{"formula": "GeNi5Zn2", "sg": "I4/mmm", "xc": "DFT-r2SCAN", "G [GPa]": 72, "elastic modulus (E) [GPa]": 192}
{"formula": "Ga2GeN4Zn", "sg": "Pmn2_1", "case": "temperature: 300, grain: 20, mass of: Ga, mass: 28.1", "xc": "Boltzmann equation in r²SCAN, with Ga's mass set to 28.1", "relative coherence contribution to the lattice thermal conductivity at 300 K (BTE, r2SCAN, one element's mass changed) [%]": 0.23, "relative weight of four-phonon processes in the scattering of heat-conducting phonons at 300 K after changing the mass of one atomic species (r2SCAN Boltzmann transport) [%]": 2.9, "phonon mean free path at 50% cumulative lattice thermal conductivity at 300 K (BTE, r2SCAN, one element's mass changed) [nm]": 698.7, "lattice thermal conductivity along the a axis at 300 K from the Boltzmann transport equation in r2SCAN with the atomic mass of one element changed [W/mK]": 72.70, "b-axis lattice thermal conductivity at 300 K (BTE, r2SCAN) with the atomic mass of one element changed [W/mK]": 67.06, "κL along c at 300 K (r2SCAN BTE, mass of one atomic species changed) [W/mK]": 77.97}
{"formula": "Ge2InPt7", "sg": "I4/mmm", "xc": "linear response in r²SCAN", "electron-phonon coupling constant λ (r2SCAN)": 0.35}
{"formula": "In3O2Sr7", "sg": "Cmmm", "xc": "DFT-PBEsol", "atomic volume [Å3/atom]": 27.6}